First-principles data

Sr5Ge2N6 (space group C2/c) by DFT (r2SCAN) → lattice contribution to the thermal conductivity at room temperature, maximized over direction (Boltzmann equation, r2SCAN functional) 1.27 W/mK
Cu2CdGeTe4 (space group I-42m), temperature: 300 by r2SCAN+rVV10 → lattice contribution to the thermal conductivity at room temperature, maximized over direction (Boltzmann equation, r2SCAN functional) 5.53 W/mK, direction-averaged phonon thermal conductivity of the isotopically pure crystal at room temperature from the Boltzmann transport equation with r2SCAN 5.21 W/mK, Γ_4ph/Γ_total of heat-carrying phonons at room temperature (r2SCAN, BTE) 17.5 %, Λ_50 at room temperature (phonon BTE, r2SCAN) 99.0 nm, lattice contribution to the thermal conductivity along a at room temperature (Boltzmann transport, r2SCAN functional) 5.53 W/mK, b-axis κ_l at room temperature obtained by solving the BTE with the r²SCAN functional 5.53 W/mK
PrY3S6 (space group P21/m) by r2SCAN+rVV10 → lattice contribution to the thermal conductivity at room temperature, maximized over direction (Boltzmann equation, r2SCAN functional) 5.32 W/mK
ordered Mg0.2Zn0.8Te (space group I-4), temperature: 300 by r2SCAN+rVV10 → lattice contribution to the thermal conductivity at room temperature, maximized over direction (Boltzmann equation, r2SCAN functional) 14.91 W/mK, direction-averaged phonon thermal conductivity of the isotopically pure crystal at room temperature from the Boltzmann transport equation with r2SCAN 15.06 W/mK, Γ_4ph/Γ_total of heat-carrying phonons at room temperature (r2SCAN, BTE) 20.2 %, Λ_50 at room temperature (phonon BTE, r2SCAN) 499.0 nm, lattice contribution to the thermal conductivity along a at room temperature (Boltzmann transport, r2SCAN functional) 14.91 W/mK, b-axis κ_l at room temperature obtained by solving the BTE with the r²SCAN functional 14.91 W/mK